Computed values

Formula, Case, Functional, Remark, Result
polar orthorhombic (Pca21) ZrO2 with Ga on 6.25% of the cation sites and compensating vacancies on 1.56% of the O sites, "(001) film at 0% biaxial strain, one quasi-random Zr30Ga2O63 cell, lowest unconstrained path found for polarization reversal in 32 formula units", r²SCAN+rVV10, not checked against measurements, ΔE_sw (switching barrier) 22.7 meV per formula unit
wurtzite AlN with Zn on 8.33% of the cation sites and Zr on 8.33% of the cation sites, "(0001) film at -3% biaxial strain, one quasi-random Al40Zn4Zr4N48 cell, uniform polarization reversal through the layered hexagonal structure", r²SCAN+rVV10, not checked against measurements, ΔE_sw (switching barrier) 584.9 meV per formula unit; total energy change on polarization reversal with the dopant configuration frozen 5.3 meV per formula unit; P_s = ΔP/2 along the c axis 141.5 μC cm⁻²
"HfO2 (polar orthorhombic, Pca2_1) with Sr on 3.12% of cation sites and O-site vacancies of which 1.56% of O sites are compensating and 1.56% uncompensated", "cell relaxed to zero stress, single Hf31SrO62 SQS, lowest-energy polarization inversion path found with no imposed uniformity, 32 f.u.", r2SCAN, not checked against measurements; may be too high; a path that begins at a vacancy wasn't tried, ΔE_sw (switching barrier) 59.0 meV per formula unit
polar orthorhombic ZrO2 (space group Pca2_1) with 6.25% of the cations replaced by Y and 3.12% of the anions replaced by H, "cell relaxed to zero stress, single Zr30Y2O62H2 SQS, lowest-energy polarization inversion path found with no imposed uniformity, 32 f.u.", r2SCAN, not checked against measurements; its saddle is one of uniform reversal, ΔE_sw (switching barrier) 37.2 meV per formula unit